Calculated properties

Task: estimate the DFT code (rVV10) result for zeolitic GaPO₄ (IZA code LAU) under 1 bar at 270 K (argon gas containing 10% krypton).
Answer: separation selectivity 14.3

Q: What does PBE-D4 give for ATO-type SiO2 at 313 K and 3.4 bar (10% CF4 in N2)?
A: The separation selectivity is 23.4.